Calculated properties

a-Si₀.₅₇Y₀.₃Mg₀.₁₃OxNy (N/(N+O) = 0.55) by r2SCAN+rVV10 (remark: a learned potential made the glass) → mass density 3.772 g/cm^3, tensile modulus 141 GPa, cation coordination number (mean) 4.80, average nearest-neighbor bond length 2.023 Å, formation energy E_f -2.19 eV/atom
amorphous Si79Al13Y8 oxynitride with 50% N by r2SCAN with HSE06's shift (remark: a learned potential made the glass) → calculated band gap energy by the Tauc method 4.99 eV, refractive index n at λ = 633 nm 1.821